At the a search for hops corrected in HSE06 (with a learned potential, which alone relaxed some or all structures) level, tetragonal BaF$_6$Pb$_2$ (space group I4/mmm, tetragonal) (ion: F, by: vacancy, directions: 1) shows an E$_m$(V_F) along the lowest-barrier path (HSE06) of 0.14 eV.